Computed values

the formation of C* and OH* from CH* and O* on the Ir(111) facet was studied in harmonic transition-state theory on RPBE//rev-vdW-DF2, where its common logarithm of the rate constant of the forward reaction in s⁻¹ per site, at 200 °C and unit coverages equals -6.4, its common logarithm of the rate constant of the forward reaction in s⁻¹ per site, at 300 °C and unit coverages equals -2.9, its common logarithm of the rate constant of the forward reaction in s⁻¹ per site, at 400 °C and unit coverages equals -0.5 and its log10(k_rev/s⁻¹) at 300 °C, per site at unit coverages equals 3.4.

the gas-phase electron-impact dissociative ionization GeH2(SiH3) + e⁻ → SiH3⁺ + GeH2 + 2e⁻ was studied in r2SCAN-D4//ωB97X-D3(BJ) (remark: not checked against measurements), where its thermochemical threshold at 0 K equals 10.52 eV.

The etch step (*Si)(*SiH)2SiF + HF(g) → (*SiH)2SiF2 + *SiH (HF breaking the Si-Si back bond) on H-covered Si(110) with one adatom bound to each topmost Si (simulation box with 1.25 nm² in-plane area) was studied in r2SCAN+rVV10, where its Si-F distance at the transition state (a bond that the reaction forms) equals 1.99 Å, its Si-H distance at the transition state (a bond that the reaction forms) equals 2.01 Å, its scissile F–H bond length in the transition structure equals 1.01 Å, its scissile Si–Si bond length in the transition-state geometry equals 2.90 Å and its TS imaginary frequency (lower bound) equals 292 cm⁻¹.

Within r2SCAN (VASP), antimony replacing arsenic at the intrinsic stacking fault on the (111) plane in gallium monoarsenide (F-43m) (defect charge 0, its bulk site taken as zero) (remark: not checked against measurements) is found to have an E_site (hexagonal stacking, 0.4 Å from the fault midplane toward the anion face) of -0.027 eV, an E_seg (hexagonal stacking, 2.9 Å from the fault midplane toward the cation face) of -0.019 eV, a relative defect energy ΔE at a cubic (k) site 3.7 Å from the fault mid-plane towards the anion-polar face of -0.007 eV and a relative defect energy ΔE at a cubic (k) site 10.2 Å from the fault mid-plane towards the anion-polar face of 0.000 eV.